formula; case; theory; remark; result
free-standing (111) slab of polar orthorhombic (Pca21) ZrO2 with 2 cation layers; polar axis c, bare; r2SCAN+rVV10; not checked against measurements; "average Bader charge on the cations of cation plane 1, counting from the surface with positive polarization charge 2.64 e; average Bader charge on the cations of cation plane 2, counting from the surface with positive polarization charge 2.64 e"
free-standing (011) slab of polar orthorhombic (Pca21) HfO2 with 12 cation layers; polar axis c, with 1 × (F⁻ added on the positive face and O replaced by F on the negative face) per 37 Å² cell; r2SCAN+rVV10; not checked against measurements; "average Bader charge on the cations of cation plane 1, counting from the surface with positive polarization charge 2.63 e; average Bader charge on the cations of cation plane 2, counting from the surface with positive polarization charge 2.64 e; average Bader charge on the cations of cation plane 3, counting from the surface with positive polarization charge 2.66 e; average Bader charge on the cations of cation plane 4, counting from the surface with positive polarization charge 2.66 e; average Bader charge on the cations of cation plane 5, counting from the surface with positive polarization charge 2.66 e; average Bader charge on the cations of cation plane 6, counting from the surface with positive polarization charge 2.66 e"
a free-standing (001) film of 6 cation layers cut from monoclinic (P21/c) Hf0.5Zr0.5O2; Hf and Zr in alternate planes, in-plane lattice relaxed, with areas as cut, bare; r2SCAN+rVV10; "not checked against measurements; the film left that phase as it relaxed, and what it became depends on the search"; "avg. cation Bader charge, cation layer no. 1 from surface, avg. of both faces 2.61 e; avg. cation Bader charge, cation layer no. 2 from surface, avg. of both faces 2.64 e; avg. cation Bader charge, cation layer no. 3 from surface, avg. of both faces 2.65 e"